Calculated properties

We ran r2SCAN meta-GGA on a neutral vacancy on the copper sublattice (10-fold site) in Ba2Cu3BiO6 (P4/mmm) (48-atom host supercell, chemical potentials taken from the elemental phases) and found that its formation energy is 1.94 eV. We ran r²SCAN+rVV10 on the (001) facet of Ir5Al6 (Immm) (t_film = 6.3 Å) and found that its surface energy is 2.19 J/m2. We ran HSE06+D3(BJ) on zinc substituting for molybdenum in molybdenite (molybdenum disulfide) (P6_3/mmc) (1 out of 18) and found that its calculated gap between filled and empty levels is 0.000 eV, its net spin moment of the cell is 2 μB and its largest spin moment on one atom is 0.237 μB. When a neutral vacancy on the oxygen sublattice (site 1 of 4) in HfSn3O8 (P2) (24-atom host supercell, chemical potentials taken from the elemental phases) is calculated with r2SCAN meta-GGA, the formation energy is 4.61 eV. We ran WC on Cs4RhO4 (I4/m) (remark: not the ground state) and found that its magnetic moment is 0.33 μB/atom. We ran r2SCAN meta-GGA on La3Pt2In3 (P-62m) and found that its lattice constant a is 7.893 Å, its lattice constant c is 3.926 Å, its density is 9.026 g/cm³, its mean distance to the nearest neighbour is 3.089 Å and its shortest distance between two atoms is 3.074 Å. We ran DFT (PBEsol) on the (110) facet of Ag2CuIn4 (C2/m) (t_film = 4.1 Å) and found that its work function is 4.11 eV. We ran DFT (PBEsol) on Sr3ZnN (R-3m) and found that its density of states within about 0.4 eV of the Fermi level is 0.758 states/eV per atom. We ran r2SCAN meta-GGA on Ni substituting for Co (next to 4 Co, 4 Ru and 4 Ta) in Ta2Ru3Co3 (P4mm) (1 in 12) and found that its substitution energy is -0.51 eV. We ran DFT-LDA on nitrogen substituting for arsenic in chalcopyrite cadmium silicon arsenide (1 out of 16) (remark: doubtful: it includes the strain energy of another functional's geometry) and found that its substitution energy is -0.37 eV. We ran HSE12 on the (100) facet of Pd5Au (C2/m) (t_film = 9.0 Å) and found that its calculated band gap is 0.00 eV. We ran rVV10 on Ge2MgSb7Te14 (P3m1) (middle impurity pair) (remark: doubtful: the reference from which the result counts may be unsound) and found that its interaction energy of the pair (negative for attraction) is 0.086 eV.